Simulation summary

According to r2SCAN+rVV10, paired Sc_Ga and O_N substituents at the 180° DW on (21-30) in wz-GaN (an IDB* with a kink every 2½ cells, whose step moves those kinks, charge +1, defect at (0.333, 0.667, 0) and (0.333, 0.667, -0.5) of the non-polar parent's cell, one defect per 87 Å² of wall) has a distance from Sc to its nearest bonded neighbor at the lowest-energy domain-wall site of 2.00 Å, a Sc Bader charge at the energetically favoured wall site of 1.92 e, a distance from O to its nearest bonded neighbor at the lowest-energy domain-wall site of 1.97 Å, an O Bader charge at the energetically favoured wall site of -1.37 e, a shortest bond length of Sc in the energetically favoured domain of 2.03 Å and a q_Bader(Sc) in the preferred domain of 1.92 e.

According to r2SCAN+rVV10, a double Sc-for-Ga substitution, as a pair, at the (21-30)-plane 180° domain wall in wurtzite GaN (an IDB* with a kink every 2½ cells, whose step moves those kinks, charge 0, defect at (0.333, 0.667, 0) and (-0.333, 0.333, -0.5) of the non-polar parent's cell, one defect per 87 Å² of wall) has a distance from Sc to its nearest bonded neighbor at the lowest-energy domain-wall site of 2.02 Å, a Sc Bader charge at the energetically favoured wall site of 1.89 e, a shortest bond length of Sc in the energetically favoured domain of 2.05 Å and a q_Bader(Sc) in the preferred domain of 1.89 e.

At the r2SCAN+rVV10 level, a double Sc-for-Al substitution, as a pair, at the (21-30)-plane 180° domain wall in wurtzite AlN (an IDB* with a kink every 2½ cells, whose step moves those kinks, charge 0, defect at (0.333, 0.667, 0) and (-0.667, 0.667, 0) of the non-polar parent's cell, one defect per 82 Å² of wall) shows a distance from Sc to its nearest bonded neighbor at the lowest-energy domain-wall site of 2.01 Å, a Sc Bader charge at the energetically favoured wall site of 1.87 e, a shortest bond length of Sc in the energetically favoured domain of 2.02 Å and a q_Bader(Sc) in the preferred domain of 1.87 e.

According to r2SCAN+rVV10, the Sc_Li defect at the (11-20) 180° domain wall in R3c LiNbO3 (the Y wall, charge +2, defect at (0.25, 0.25, 0.25) of the non-polar parent's rhombohedral cell, one defect per 82 Å² of wall) has a distance from Sc to its nearest bonded neighbor at the lowest-energy domain-wall site of 2.03 Å, a Sc Bader charge at the energetically favoured wall site of 2.09 e, a shortest bond length of Sc in the energetically favoured domain of 2.04 Å and a q_Bader(Sc) in the preferred domain of 2.10 e.

According to r2SCAN+rVV10, paired Sc_Al and O_N substituents at the 180° DW on (10-10) in wz-AlN (the zigzag inversion boundary IDB*, charge +1, defect at (0.333, 0.667, 0) and (0.333, 0.667, 0.5) of the non-polar parent's cell, one defect per 93 Å² of wall) has a distance from Sc to its nearest bonded neighbor at the lowest-energy domain-wall site of 2.00 Å, a Sc Bader charge at the energetically favoured wall site of 1.90 e, a distance from O to its nearest bonded neighbor at the lowest-energy domain-wall site of 1.91 Å, an O Bader charge at the energetically favoured wall site of -1.74 e, a shortest bond length of Sc in the energetically favoured domain of 2.01 Å and a q_Bader(Sc) in the preferred domain of 1.90 e.